First-principles data

formula & space group & case & theory & result \\
\hline
NaLiB$_4$O$_7$ & #43 & - & DFT-r2SCAN & energy of formation -2.57 eV/atom \\
W2AlB2 & Cmmm & (111) surface & DFT-PBEsol & surface energy 2.68 J/m2 \\
ordered MgTe$_{0.8}$S$_{0.2}$ & #160 & - & r2SCAN+rVV10 & energy of formation -1.11 eV/atom \\
Ca$_2$La$_3$Ge$_5$ & #63 & - & DFT-r2SCAN & volume 26.1 Å³/atom \\